Computed values

| crystal | space group | system | theory | remark | result |
|---|---|---|---|---|---|
| alpha-OSn | - | Rh at the Sn position (Rh<sub>Sn</sub>), μ<sub>i</sub> = μ<sub>i</sub>(pure element) for every species | HSE06 | an unsure finite-size correction; a hybrid suits this metal reservoir poorly; not checked against measurements | formation energy with Fermi level in mid gap 1.99 eV; most stable charge with Fermi level in mid gap -1 e; formation energy with Fermi level at valence band top (charge 0) 2.10 eV; formation energy with Fermi level at valence band top (charge -1) 2.16 eV |
| the gas-phase dissociation Co(CO)2(NO)(OH2)⁻ (in loosely held pieces) → Co(CO)(NO)(OH2)⁻ (as loosely held pieces) + CO | - | - | ωB97M-V//ωB97X-D3(BJ) | not checked against measurements; spin-contaminated | dissociation energy at 0 K 1.26 eV |
| H<sub>2</sub>O<sub>2</sub> adsorbed on a freestanding MoS<sub>2</sub> monolayer with one S vacancy per 16 top-layer S sites | - | intact molecule, surface coverage 0.72 nm^-2 | r²SCAN+rVV10 | at best metastable, as a reacted form is lower in r2SCAN+rVV10 | net Bader charge on the adsorbate -0.03 e; vacuum level shift on adsorption 0.17 eV |
| aqueous ligand substitution [GeF<sub>4</sub>(H<sub>2</sub>O)<sub>2</sub>] + F⁻ → [GeF<sub>5</sub>(H<sub>2</sub>O)]⁻ + H<sub>2</sub>O | - | - | ωB97M-V/C-PCM//B3LYP-D4 with no outer waters | the same calculation in ωB97M-V/SMD missed its lab check | log10 of the binding constant at 25 °C 22.5 |
| crystalline SiO<sub>2</sub> in the α-cristobalite form, (101) face, with 4.9 F atoms/nm² | - | etch step (*O)SiF3 + *Si-F → *O-*Si + SiF4(g) (SiF4 leaving, with a neighbour's F; once the site has reacted with 2 HF), 1.63 nm² surface cell | r²SCAN+rVV10 | this method missed its lab check on desorption | reaction energy (to the separated products) 3.01 eV; desorption energy of the gaseous product 0.33 eV |
| Ir(111) with a quarter monolayer of O adsorbed at fcc hollows in a (2×2) pattern | - | C atom (bonded to 3 H and N; C-N 1.46 Å; one of 2 alike) of intact adsorbed SiMe2(NMe2)2, adsorption density 0.98 nm⁻² | r²SCAN ΔSCF on r²SCAN+rVV10 geometries | not checked against measurements | core-level C 1s binding-energy shift (relative to C bonded to 3 H and N in gaseous SiMe2(NMe2)2, after adding the adsorbate-free surface's work function) 0.07 eV; initial-state part of the C 1s shift (relative to C bonded to 3 H and N in gaseous SiMe2(NMe2)2, after adding the adsorbate-free surface's work function) 1.85 eV; final-state (screening) part of the C 1s shift (relative to C bonded to 3 H and N in gaseous SiMe2(NMe2)2, after adding the adsorbate-free surface's work function) -1.78 eV |
| the reaction Ru(cymene)(chd)* → Ru(cymene)* + chd* on Ru(0001) precovered with 5.0 H per nm² | - | 1.59 nm² cell, chd: 1,3-cyclohexadiene, cymene: p-cymene | harmonic transition-state theory on optB88-vdW//rev-vdW-DF2 | the same calculation in rev-vdW-DF2 missed its lab check on clean surfaces' barriers; the search may have missed a lower arrangement of the layer; the path may rise further; only an estimate, as no saddle converged; may be too fast, as any rise to the separated fragments isn't counted | log10 of the forward rate constant in s⁻¹ (200 °C) 1.5; log10 of the forward rate constant in s⁻¹ (300 °C) 3.4; log10 of the forward rate constant in s⁻¹ (400 °C) 4.8 |
| HF-modified wurtzite ZnO(10-10) (1.5 molecules/nm² adsorbed on the clean surface) | - | reaction HF(g) → HF(surface, split or whole), 1.34 nm² surface cell | r²SCAN+rVV10 | not checked against measurements | mean reaction energy (from zero up to this coverage) -1.75 eV; mean reaction energy (from 0.7 per nm² up to this coverage) -1.96 eV |
| elementary step CH<sub>2</sub>CHC* + * → CHCHC* + H* on Rh(111) | - | - | rev-vdW-DF2 | not checked against measurements | reaction energy (each species adsorbed separately) 0.02 eV |
| gaseous Zn(OiPr)2 | - | name: diisopropoxozinc | binary-encounter-Bethe (BEB) theory on Hartree-Fock orbitals with an ωB97M-V threshold | not checked against measurements | peak total electron-impact ionization cross section 21.1 Å²; electron energy at the peak of the ionization cross section 84 eV |
| amorphous oxide of In and Ga in the atomic ratio 3:1 | - | Ga atom (with a share of the trapped electrons; neighbours O at 1.87, 2.00, 2.04 and 2.08 Å; nearest metal In at 2.64 Å; 1.99 Å from the defect) at an O vacancy (charge 0; the missing O was bonded to 1 In and 2 Ga; nearest metals Ga at 2.0 Å, In at 2.0 Å, Ga at 2.7 Å, Ga at 3.2 Å and In at 3.5 Å) | r²SCAN ΔSCF | not checked against measurements; a learned potential made the glass | core-level Ga 2p binding-energy shift (relative to its element's mean in the defect-free film) -0.32 eV |
| isolated neutral Zr–Ba atom pair | - | lowest-energy electronic solution found, vs. two non-interacting atoms | scalar-relativistic CCSD(T) | not checked against measurements; less sure, as one determinant describes the pair poorly | interaction energy (2.4 Å apart) 0.335 eV; interaction energy (2.6 Å apart) -0.028 eV |
| gas-phase reaction ScCl2(OEt) → ScCl2 + OEt | - | - | a collision-limit estimate on ωB97M(2)//PBE0-D3(BJ) | not checked against measurements | log10 of an upper bound on the high-pressure rate constant in s⁻¹ (200 °C) -35.8; log10 of an upper bound on the high-pressure rate constant in s⁻¹ (300 °C) -26.2; log10 of an upper bound on the high-pressure rate constant in s⁻¹ (400 °C) -19.5 |
| dissociation of adsorbed AlHI<sub>2</sub> into adsorbed AlHI and I on the Al/Ni-terminated NiAl(110) surface | - | - | harmonic transition-state theory on r²SCAN+rVV10//rev-vdW-DF2 | the same calculation in rev-vdW-DF2 missed its lab check on barriers | log10 of the forward rate constant in s⁻¹ (200 °C) 11.7; log10 of the forward rate constant in s⁻¹ (300 °C) 11.8; log10 of the forward rate constant in s⁻¹ (400 °C) 11.9; log10 of the backward rate constant in s⁻¹ (300 °C, per site at unit coverages) 10.0; log10 of the reaction probability per collision from the gas (300 °C) 0.0 |
| β-Si3N4 | P63/m | C on N's site next to interstitial O, in its lowest form at each charge | r2SCAN | not checked against measurements | transition level above valence band (0/-1) 0.84 eV; pressure coefficient of the transition level's height above the valence band (0/-1) -5 meV/GPa; pressure coefficient of the transition level's depth below the conduction band (0/-1) 20 meV/GPa |
| gas-phase reaction Mo(iPr)F5 → MoF5 + iPr | - | - | a collision-limit estimate on CCSD(T)//PBE0-D3(BJ) | not checked against measurements | log10 of an upper bound on the high-pressure rate constant in s⁻¹ (200 °C) 7.0; log10 of an upper bound on the high-pressure rate constant in s⁻¹ (300 °C) 9.3; log10 of an upper bound on the high-pressure rate constant in s⁻¹ (400 °C) 10.9 |